Computed values

With r2SCAN meta-GGA, we obtain for Mg in R-3m, No. 166 an energy of formation of 0.01 eV per atom.
With r2SCAN meta-GGA, we obtain for Zr2Rh in Pnma, No. 62 a mean Bader charge (Zr) of 1.29 e and a mean Bader charge (Rh) of -2.58 e.
With r²SCAN+rVV10, we obtain for GaGeTe3 in Cmc2_1, No. 36 (remark: elastically unstable) an elastic constant (C11) of 61.3 GPa, an elastic constant (C12) of 27.2 GPa, an elastic constant (C13) of 23.3 GPa, an elastic constant (C22) of 31.7 GPa, an elastic constant (C23) of 9.1 GPa and an elastic constant (C33) of 89.3 GPa.
Calculations on Pd7SnP2Te2 in I4/mmm, No. 139 with r2SCAN meta-GGA yield a nearest neighbours (Pd–P) of 2.30 Å, a nearest neighbours (Pd–Te) of 2.72 Å and a nearest neighbours (Pd–Sn) of 2.79 Å.
Calculations on Ca4AgInN2 in Amm2, No. 38 with r2SCAN meta-GGA yield a wavelength (dip in reflectance) of 410 nm and a reflectance (dip in reflectance) of 30 %.
Calculations on AgPSe2 in P212121 with r²SCAN+rVV10 yield an energy above hull of 117 meV/atom, a cohesive energy of 3.05 eV/atom and a density of 4.83 g/cm³.
Calculations on Rh3Zn2Sn in P-3m1, No. 164 with r2SCAN meta-GGA yield a colour CIELAB (L*) of 77, a colour CIELAB (a*) of -3, a colour CIELAB (b*) of 4 and a colour CIELAB (C*) of 5.
Calculations on Sr2Ag2ZrS5 in C2/m, No. 12 with r2SCAN meta-GGA yield a r2SCAN gap without the coupling of 0.61 eV.
With r²SCAN shifted to the HSE06 gap, we obtain for KAg3Cd(CN)6 in P312, No. 149 a refractive index at long wavelengths of 1.75, an electronic permittivity of 3.08, a refractive index at 589 nm of 1.81, a birefringence at long wavelengths of 0.124, a birefringence at 589 nm of 0.101 and a Abbe number of 17.
Calculations on ZrIrGa in Pnma, No. 62 with r2SCAN meta-GGA yield a quadrupole coupling size (Ga) of 22.2 MHz and a highest NQR line (Ga) of 12.1 MHz.
Calculations on KNaHfTe3 in C2/m, No. 12 with r²SCAN+rVV10 yield an energy of formation of -1.14 eV per atom.
Calculations on Sc8Cu2In in C2/m, No. 12 with r2SCAN meta-GGA yield a bulk modulus of 68 GPa.